First-principles data

According to rev-vdW-DF2, Au_Si in 1T-silicon ditelluride (#164) (25% Au substitution) has a density of electronic states g(E) within roughly 0.4 eV on either side of the Fermi level of 0.532 states/eV per atom.
At the HSE06 level, the (11-20) surface of MgCo4Ga3 (R-3m) (4.0 Å film) (remark: doubtful) shows a vacuum work function of 3.89 eV.
At the PBEsol level, the (010) surface plane of AgLa2Mg4Pt (#38) (film 8.8 angstroms in thickness) shows an E_surf of 1.01 J/m².
According to r2SCAN, a sheet of CdAt2 has a cell length a of 4.393 angstrom and a thickness t measured between outermost atomic centres of 3.576 angstrom.